DFT results

Crystal	System	Theory	Remark	Result
dissociation of adsorbed NHNH into 2 adsorbed NH on Mo(110)	-	harmonic transition-state theory on RPBE//rev-vdW-DF2	-	200 °C forward rate constant, log10(k/s⁻¹) 11.4; 300 °C forward rate constant, log10(k/s⁻¹) 11.8; 400 °C forward rate constant, log10(k/s⁻¹) 12.1; log10 k$_b$ (s⁻¹ per site, unit coverages) at 300 °C -10.2; base-10 logarithm of the reactive sticking coefficient at 300 °C 0.0
reaction Ru(cyclo[C(CHCH3)CHCHCHCH])(dmpd)* → Ru(dmpd)* + cyclo[C(CHCH3)CHCHCHCH]* on Ru(0001)	dmpd: 2,4-dimethylpentadienyl	harmonic transition-state theory on r2SCAN+rVV10//rev-vdW-DF2	the same calculation in rev-vdW-DF2 missed its lab check on barriers; the barrier may be far too high, as the path may not begin at the reactant's lowest pose	200 °C forward rate constant, log10(k/s⁻¹) 3.0; 300 °C forward rate constant, log10(k/s⁻¹) 4.7; 400 °C forward rate constant, log10(k/s⁻¹) 6.0; log10 k$_b$ (s⁻¹ per site, unit coverages) at 300 °C 0.8